Simulation summary

bare W(110) surface, surface W atom (bonded to 10 W, and to 2 C of the adsorbate; 0.1 Å above the adsorbate-free surface's top heavy atom; one of 2 alike) beside intact adsorbed PhSH, θ = 0.88 nm⁻² / r2SCAN on r2SCAN+rVV10 geometries (remark: at best metastable, as a reacted form is lower) / ground-state Bader charge of W: 0.27 e / Bader atomic charge q(W) in the core-hole final state, hole charge counted: -0.32 e / range (max − min) of W 4f7/2 shifts over like atoms in the initial-state approximation: 0.10 eV